{"compound": "substrate-free Hf0.5Zr0.5O2 film with a thickness of 5 cation layers, cut parallel to the (111) plane of the polar Pca21 crystal", "system": "polar axis c, Hf and Zr in alternate planes, with 1 × (O replaced by N on the positive face and H⁺ added on the negative face) per 45 Å² cell", "method": "one-shot HSE06 on r²SCAN+rVV10 orbitals and geometries", "remark": "not checked against measurements; sensitive to the arrangement of H", "ionization energy shift with respect to the bare film (referenced to the bulk band edge, average of both faces) [eV]": -0.54}
{"compound": "MeOH adsorbed on fluorinated monoclinic HfO2(-111), with 18.3 F per nm²", "system": "intact molecule, surface coverage 0.76 nm^-2", "method": "RPA+rSE@PBEsol//r²SCAN+rVV10", "remark": "not checked against measurements; the surface is metastable, as it has a lower form; a bond of the surface opens", "E_ads (negative for stable adsorption) [eV]": -1.32}
{"compound": "NiAl", "space_group": "Pm-3m", "system": "antiphase boundary on (112), with a shift of 1/2[11-1]", "method": "LDA on r²SCAN geometries", "remark": "the same calculation in r2SCAN missed its lab check", "fault energy per unit area [mJ/m²]": 846}
{"compound": "diamond (C)", "system": "Zn in an interstitial position (Zn_i), electrically neutral", "method": "r²SCAN + T-matrix and Boltzmann transport", "remark": "this method missed its lab check", "lattice thermal conductivity (LTC) with 1 × 10^17 defects/cm^3 at T = 300 K [W/mK]": 2310, "κ_lat(300 K) at a defect concentration of 1×10¹⁸ cm⁻³ [W/mK]": 2090, "lattice thermal conductivity κl (300 K, 1e19 defects/cm³) [W/mK]": 1290, "κL at 300 K with 1 × 10²⁰ defects/cm³ [W/mK]": 424}
{"compound": "hydroxylated monoclinic ZrO2(-111) facet bearing 4.5 bridging OH groups per square nanometer", "system": "reaction Ru(EtCp)(NC4H4) → Ru(NC4H4)* + EtCp* (Ru(EtCp)(NC4H4) = (ethylcyclopentadienyl)(pyrrolyl)ruthenium), 1.33 nm² slab cell, gas phase at 10 Pa", "method": "transition-state theory on HSE06-D3(BJ)//r²SCAN+rVV10", "remark": "r2SCAN+rVV10 missed its lab check on sticking probabilities; with estimated vibrations", "log10 of the forward rate constant from the adsorbed state (s⁻¹) at 250 °C": -14.6}
{"compound": "beta-N4Si3", "system": "Sn-for-Si substitution (Sn_Si), total magnetic moment 0 μB for q = 0 and 1 μB for q = -1", "method": "HISS", "remark": "one charge is never the lowest (negative U); such values missed their lab check", "reorganization energy in charge state 0, from the optimized geometry of charge state -1 [eV]": 1.79, "Huang-Rhys parameter for charge state 0, from the relaxed geometry of charge state -1": 62, "effective phonon frequency ħΩ for charge state 0 in the 0/-1 configuration coordinate diagram [meV]": 26, "reorganization energy in charge state -1, from the optimized geometry of charge state 0 [eV]": 1.12, "Huang-Rhys parameter for charge state -1, from the relaxed geometry of charge state 0": 35, "effective phonon frequency ħΩ for charge state -1 in the 0/-1 configuration coordinate diagram [meV]": 27}
{"compound": "Al(NMe2)3 adsorbed on amorphous SiO2 with 4.1 OH per nm²", "system": "coverage 0.69 per nm², reacted: AlC6H20N3 (with H2 from the surface, on O)", "method": "RPBE-D3//r²SCAN+rVV10", "remark": "the same calculation in r2SCAN+rVV10 missed its lab check; one small patch, and a learned potential made the glass; counts from the monomer, though the vapour can be largely dimers; the surface is metastable, as it has a lower form; other products may be lower", "reactive chemisorption energy, gas-phase reference (negative = exothermic) [eV]": -3.50}
{"compound": "BN(a) → B(a) + N(a) dissociation step on the Si-terminated (112) facet of tetragonal WSi2", "method": "harmonic transition-state theory on optB88-vdW//rev-vdW-DF2", "remark": "the same calculation in rev-vdW-DF2 missed its lab check on barriers; an adsorbed atom has sunk below the surface; the surface itself rearranges", "log10 of the site-normalized backward rate constant in s⁻¹ at unit coverages, 300 °C": 1.5}